{"formula": "gold", "sg": "Fm-3m", "case": "silicon diffusing by the vacancy mechanism, on Au's site, paired with a vacancy of Au", "xc": "PBEsol on r²SCAN geometries", "remark": "not checked against measurements", "highest saddle-point energy for solute jumps, relative to the most stable solute–vacancy pair [eV]": 0.01}